rev-vdW-DF2 predicts that an adlayer of Me-amd on Ru/Si-terminated CsCl-type RuSi(110) (0.97 nm² cell, Me-amd: N,N'-dimethylacetamidinate) (remark: the surface itself rearranges; at best metastable in rev-vdW-DF2; a forced packing, past saturation) has a φ (coverage 5.1 nm⁻²) of 2.72 eV and an average Bader charge per adsorbate at a coverage of 5.1 nm⁻² of -0.72 e.
r2SCAN+rVV10 predicts that an Rh(110) substrate with a pseudomorphic Cu coating (2 monolayers) (remark: the slab's magnetism may be an artefact) has a work function (WF) of 4.25 eV, a minimum interatomic distance between the first monolayer and substrate Rh of 2.66 Å, an atoms-in-molecules (AIM) charge per atom of the first layer of 0.09 e, a layer-resolved Hirshfeld spin moment per atom of the top layer, absolute value of 0.00 μB and an ε_d − E_F (top layer) of -2.20 eV.
r2SCAN+rVV10 gives pseudomorphic Re on Al(100) (2 monolayers) a work function (WF) of 4.44 eV, a minimum interatomic distance between the first monolayer and substrate Al of 2.71 Å, a layer-resolved Hirshfeld spin moment per atom of the top layer, absolute value of 0.00 μB and an ε_d − E_F (top layer) of -0.67 eV.
PBEsol on rescaled r2SCAN geometries gives a freestanding nanowire (growth direction [110], diameter 1.65 nm) of WSi₂ (space group I4/mmm, no. 139) (W₂₄Si₄₈ per period, 72 atoms in total) (remark: this method missed its lab check on elements' work functions) a WF of 4.49 eV.
r2SCAN+rVV10 gives an Al(111) substrate with a pseudomorphic Ti coating (3 monolayers) a work function (WF) of 4.23 eV, a minimum interatomic distance between the first monolayer and substrate Al of 2.81 Å, a layer-resolved Hirshfeld spin moment per atom of the top layer, absolute value of 1.31 μB and an ε_d − E_F (top layer) of 1.27 eV.
PBEsol on rescaled r2SCAN geometries gives a freestanding 1.71 nm (100) film of Rh (space group Fm3̄m, no. 225) (number of atomic layers N = 9) (remark: this method missed its lab check on elements' work functions) a WF of 5.21 eV.
rev-vdW-DF2 predicts that an adlayer of CH2CHCH2 on Si-terminated PtSi(011) (axes b < a < c) (1.58 nm² cell) has a φ (coverage 0.6 nm⁻²) of 4.69 eV, an average Bader charge per adsorbate at a coverage of 0.6 nm⁻² of -1.17 e, a φ (coverage 1.9 nm⁻²) of 4.10 eV, an average Bader charge per adsorbate at a coverage of 1.9 nm⁻² of -1.22 e, a φ (coverage 2.5 nm⁻²) of 3.85 eV and an average Bader charge per adsorbate at a coverage of 2.5 nm⁻² of -1.24 e.
rev-vdW-DF2 predicts that molecularly adsorbed 1,3-cyclohexadiene on Ru (0001) (1.02 nm² cell, chd: 1,3-cyclohexadiene) has a φ (coverage 2.0 nm⁻²) of 3.67 eV, an average Bader charge per adsorbate at a coverage of 2.0 nm⁻² of -0.41 e, a φ (coverage 2.9 nm⁻²) of 3.42 eV and an average Bader charge per adsorbate at a coverage of 2.9 nm⁻² of -0.50 e.